First-principles data

Within ωB97X-D3(BJ), the reaction of RhF$_{5}$I with HI to form RhF$_{4}$I$_{2}$ and HF in the gas phase (remark: a species has a lower, rearranged form) is found to have a Rh-I distance (new bond in the first product) of 2.57 Å, a Rh-I Mayer bond order (new bond in the first product) of 0.69 and a Hirshfeld charge on the Rh in the first product of 0.55 e.